Calculated properties

compound & space group & system & functional & remark & ordinary weak-field Hall coefficient at 295 K (negative if electron-like) (field along a) [×10⁻¹⁰ m³/C] & ordinary weak-field Hall coefficient at 295 K (negative if electron-like) (field along c) [×10⁻¹⁰ m³/C] & ordinary weak-field Hall coefficient at 295 K (negative if electron-like) (averaged over directions) [×10⁻¹⁰ m³/C] \\
\hline
Pt5AgP & P4/mmm & r2SCAN structure & LAK + Boltzmann transport with a constant relaxation time & the same calculation in r2SCAN missed its lab check on Hall coefficients for a constant mean free path; the lattice has imaginary phonons at 295 K in one or more functionals; the mean Hall coefficient's sign depends on the scattering that is assumed & -0.991 & -1.12 & -1.03 \\
hcp Ca & P63/mmc & r2SCAN structure & r²SCAN + Boltzmann transport with a constant relaxation time & this method missed its lab check on Hall coefficients for a constant mean free path; the mean Hall coefficient's sign depends on the scattering that is assumed & -0.318 & 2.51 & 0.624 \\